DFT results

DFT-r2SCAN predicts that LaCd3P3 (Pnma) has a volume per atom of 23.1 Å3/atom. r²SCAN+rVV10 predicts that delafossite AgScO2 (R-3m) has a net magnetic moment μ of 0.00 μB/atom. PBE-D3 gives B(CCC(F)(F)F)Cl2 (reaction temp. 150 deg C) an energy change for the reaction on oxide of -0.53 eV, a log10 selectivity towards oxide of -3.69 and a log10 of the dose required to coat the hole (Pa·s) of 1.45. DFT-r2SCAN gives Li3GaO3 (C2221) a net magnetic moment μ of 0.00 μB/atom. DFT-r2SCAN predicts that Sn3Tl4Rh8Mg3 (I4/mmm, tetragonal) has an elongation of the equilibrium morphology of 1, a particle flatness (Wulff model) of 2.71, a dominant facet family's share of the equilibrium crystal shape (ECS) area of 55 %, a weighted surface energy of the Wulff shape of 0.74 J/m², a ΔE_f (5 nm particle) of -0.298 eV/atom and an equilibrium crystal shape (ECS) sphericity Ψ of 0.77. r²SCAN+rVV10 predicts that Ag2HgOBr2 (Cmc21) has a theoretical density of 6.93 g/cm3, an energy above the convex hull of competing phases of 53 meV/atom and a cohesive energy (E_coh) of 2.54 eV/atom. HSE06+D3 predicts that TlAlSe2 (I4/mcm) has a computed energy gap of 0.85 eV. PBE-D3 predicts that Mg-MOF-74 with Mn substituted at 3 of the six metal sites and Cl on the linker rings has an E_b(PH3) of 71.9 kJ/mol, a theoretical density of 1.24 g/cm3 and a diameter of the largest sphere that can pass through the pores of 8.5 Å. r²SCAN+rVV10 gives Gd2GeCl2 (P-3m1, trigonal) an energy cost of exfoliation per unit area (ΔE_exf) of 13.6 meV/Å². r²SCAN+rVV10 gives K2H7F9 (P1, triclinic) an E_form of -2.05 eV/atom. band alignment in G0W0 (on r²SCAN's bands) predicts that the (001) surface of TaS2Cl2 (P-1) has a quasiparticle ionisation energy (IE) from G_0W_0 of 6.35 eV and a one-shot GW electron affinity at the most stable facet of 3.38 eV. r²SCAN+rVV10 gives In2AgI3 (R-3, rhombohedral) a theoretical density of 5.89 g/cm3, an energy above the convex hull of competing phases of 40 meV/atom and a cohesive energy (E_coh) of 2.57 eV/atom.